Calculated properties

When SmZn$_3$ (Pnma, no. 62) is calculated with r2SCAN meta-GGA, the elastic constant (C44) is 38.4 GPa, the elastic constant (C55) is 41.1 GPa and the elastic constant (C66) is 52.8 GPa. When FeIr$_2$ (I4/mmm, no. 139) is calculated with r2SCAN meta-GGA, the log moment slope with log volume is 1.17 and the hydrostatic bulk modulus is 277 GPa. When LiPaS$_3$ (C2/m, no. 12) is calculated with r2SCAN+rVV10, the electron mass (at 2° from a) is 10 m_e, the electron mass (along b) is 13 m_e and the electron mass (at 2° from the normal to the ab plane) is 16 m_e. When RuOF$_2$ (Pca2$_1$, no. 29) is calculated with r2SCAN+rVV10 (remark: elastically unstable), the density is 5.73 g/cm³. When YPt$_3$As (I4mm, no. 107) is calculated with r2SCAN meta-GGA, the interband ε2 (0.5 eV) is 26, the interband ε2 (0.75 eV) is 27, the interband ε2 (1 eV) is 36, the interband ε2 (1.25 eV) is 30, the interband ε2 (1.5 eV) is 28 and the interband ε2 (2 eV) is 15. We ran r2SCAN meta-GGA on monoclinic AcCaN$_4$Tc (P2$_1$/m) and found that its volume is 17 Å³/atom. We ran r2SCAN meta-GGA on NbVNiIr (Pmmm, no. 47) and found that its permittivity at 633 nm (ε1) is -2.6 and its permittivity at 633 nm (ε2) is 34. We ran r2SCAN+U on Ag$_2$CuCoO$_4$ (P2/m, no. 10) and found that its distance to the next valence band of its spin is 0.16 eV. We ran r2SCAN+rVV10 on Sn$_5$GeSe$_6$ (C2/m, no. 12) and found that its interband ε2 (0.5 eV) is 18, its interband ε2 (0.75 eV) is 17, its interband ε2 (1 eV) is 22, its interband ε2 (1.25 eV) is 27, its interband ε2 (1.5 eV) is 33 and its interband ε2 (2 eV) is 43. We ran r2SCAN meta-GGA on MnPt$_6$Cu (Fm-3m, no. 225) and found that its sizes of spin moments (with spin-orbit coupling, Mn) is 4.05 μB. When Sr$_6$S$_5$ (C2/m, no. 12) is calculated with r2SCAN+rVV10, the electrons outside the atoms per formula unit is 0.90. We ran r2SCAN+rVV10 on Cs3As (P63cm) and found that its electron mass (in the ab plane) is 0.25 m_e and its electron mass (along c) is 0.30 m_e. We ran r2SCAN meta-GGA on CaLaIrGe$_2$ (C2/m, no. 12) and found that its field gradient Vzz (Ca) is -1.17 ×10²¹ V/m², its field gradient's asymmetry (Ca) is 0.42, its quadrupole coupling size (Ca) is 1.15 MHz, its highest NQR line (Ca) is 0.243 MHz, its field gradient Vzz (La) is -9.11 ×10²¹ V/m² and its field gradient's asymmetry (La) is 0.45. We ran HSE06 hybrid DFT on Li$_2$Fe$_3$SnO$_8$ (Cc, no. 9) and found that its calculated band gap is 1.2 eV. When TaMnFeIr (F-43m, no. 216) is calculated with r2SCAN meta-GGA, the interband ε2 (3 eV) is 21 and the interband ε2 (5 eV) is 11. We ran r2SCAN+rVV10 shifted to the HSE06 gap on C$_6$H$_6$CuIN$_2$O (P2$_1$/c, no. 14) and found that its refractive index at long wavelengths is 2.00, its electronic permittivity is 3.99, its refractive index at 589 nm is 2.14, its birefringence at long wavelengths is 0.297, its birefringence at 589 nm is 0.387 and its onset of direct absorption at 1 per μm is 2.23 eV.